| Crystal | Symmetry | System | Theory | Remark | Density of states within about 0.4 eV of the Fermi energy [states/eV per atom] |
|---|---|---|---|---|---|
| orthorhombic Ti3TaMo8 | Immm | Pb substituting for Mo (Pb_Mo) (next to 9 Mo, 2 Ta and 3 Ti), 1 in 24 | HSE | - | 0.550 |
| cubic MgLaCuZn | F-43m | - | HSEsol | - | 0.446 |
| hexagonal InSn | P-6m2 | Cd substituting for In (Cd_In), 1 in 18 | GGA-PBEsol | doubtful | 0.492 |
| Mg3Pd4Al2 | P-3m1 | - | HSEsol | - | 0.312 |